Li2Mn9O19 (C2/m); PBE+U; formation enthalpy: -1.75 eV per atom
InGa2AlP4 (Cm); revPBE (remark: doubtful: it includes the strain energy of another functional's geometry); formation enthalpy: -0.38 eV per atom
NaBaV$_{2}$F$_{11}$ (No. 87); PBE+U; formation enthalpy: -3.19 eV per atom
PdNiSi$_{4}$ (No. 166); PET-OMat-S (machine-learned potential) (remark: doubtful: it relaxed to a cell whose proportions differ from the given one's by over 8%); formation enthalpy: -0.26 eV per atom
Ti$_{2}$NbN$_{3}$ (No. 164); optB88-vdW (remark: doubtful: it includes the strain energy of another functional's geometry); formation enthalpy: -1.74 eV per atom
WHfSi$_{2}$ (No. 26); SevenNet-0 (machine-learned potential); formation enthalpy: -0.50 eV per atom
ReMn$_{9}$Ru$_{3}$B (No. 194); DFT (PBE); formation enthalpy: 0.27 eV per atom
NbGaC$_{2}$ (No. 164); rev-vdW-DF2 (remark: doubtful: it includes the strain energy of another functional's geometry); formation enthalpy: 0.28 eV per atom
NiAgCu$_{2}$In$_{2}$ (No. 187); SevenNet-0 (machine-learned potential); formation enthalpy: 0.09 eV per atom
α-bismuth sesquioxide; MACE-MPA-0 (machine-learned potential); formation enthalpy: -1.39 eV per atom; vs measured: formation enthalpy = -573.9 kJ/mol
HfTi (Pm-3m); PET-OMAD-S (machine-learned potential); formation enthalpy: 0.13 eV per atom
Y2Ru2GeSi (Pmn21); LAK (remark: doubtful: it includes the strain energy of another functional's geometry); formation enthalpy: -0.79 eV per atom
ReSeS (rhenium selenide sulfide), sheet; DFT (r2SCAN) (remark: doubtful: it includes the strain energy of another functional's geometry); formation enthalpy: -0.26 eV per atom
Fe$_{2}$Ni$_{5}$ (No. 12); DFT (PBE) (remark: doubtful: it includes the strain energy of another functional's geometry); formation enthalpy: -0.04 eV per atom
GeBi2Sb2S7 (P3m1); rev-vdW-DF2; formation enthalpy: -0.40 eV per atom
Sn$_{3}$Cd$_{3}$SeS$_{2}$Te$_{3}$ (No. 8); rVV10; formation enthalpy: -0.40 eV per atom